Nd2MoC2 [P4_2/mnm, no. 136] was studied in r2SCAN meta-GGA, where its density of states at the Fermi energy equals 0.42 per eV per atom.